First-principles data

[HSE06] monoclinic HfO2, complex formed by the nitrogen interstitial and niobium incorporated on the hafnium sublattice (remark: Nb_Hf–N_i(-3) can rearrange into a lower defect; Nb_Hf–N_i can rearrange into a lower defect): net spin magnetic moment m_s at defect charge -3 = 1 μB
[HSE06] α-Al2O3, complex formed by a vacancy on the aluminum sublattice and zinc incorporated on the aluminum sublattice (remark: Zn_Al–v_Al(-4) may not be converged; Zn_Al–v_Al can rearrange into a lower defect): net spin magnetic moment m_s at defect charge -4 = 0 μB
[HSE06] GaN, beryllium interstitial: net spin magnetic moment m_s at defect charge +2 = 0 μB
[HSE06] Si, complex formed by the nitrogen interstitial and a substitutional antimony dopant: net spin magnetic moment m_s at defect charge +2 = 0 μB, net spin magnetic moment m_s at defect charge +1 = 1 μB, net spin magnetic moment m_s at defect charge 0 = 0 μB
[HSE06] beta-Ga2O3 (space group #12), hafnium incorporated on the gallium sublattice: net spin magnetic moment m_s at defect charge +1 = 0 μB
[HSE06] monoclinic ZrO2, complex formed by silicon incorporated on the zirconium sublattice and nitrogen incorporated on the oxygen sublattice (remark: N_O–Si_Zr(+5) can rearrange into a lower defect; N_O–Si_Zr(+5) may not be converged): net spin magnetic moment m_s at defect charge +5 = 0 μB
[HSE06] 4H-SiC, complex formed by germanium incorporated on the silicon sublattice and a carbon-on-silicon antisite: net spin magnetic moment m_s at defect charge 0 = 0 μB
[HSE06] Ge, complex formed by a substitutional bismuth dopant and a substitutional aluminum dopant: net spin magnetic moment m_s at defect charge 0 = 0 μB
[HSE06] HfZrO4 (space group Pc), La on Zr's site next to Sc on Hf's site, an ordered alloy (remark: the host may rearrange around La_Zr–Sc_Hf(+2)): net spin magnetic moment m_s at defect charge +2 = 2 μB